First-principles data

Crystal  Space group  System  Functional  Result
In2AlNP2  Imm2  (010) surface, 3.9 Å film  r2SCAN+D3(BJ)  electron affinity 3.72 eV
Sb$_2$SSe$_2$  R$\bar{3}$m  free-standing 2D crystal, 2L  r2SCAN+D4  electron affinity 4.85 eV
V$_4$C$_3$  R$\bar{3}$m  (11$\bar{2}$0)-oriented surface, 7.2 Å thick  HSE06  workfunction 3.79 eV
TiRuRhAl  F-43m  -  PBEsol  Hill-averaged Poisson ratio 0.263; isotropic aggregate V$_P$ 6.855 km/s; transverse elastic wave velocity in the polycrystal 3.885 km/s; θ$_D$ from the mean sound velocity 538.1 K